DFT results

When YAlTiO5 (Pbam) is calculated with DFT-HSE06, the calculated band gap is 5.21 eV.

When Al3Zn2Ag (Cmc21, no. 36) is calculated with DFT-r2SCAN, the states at the Fermi level is 0.21 per eV per atom.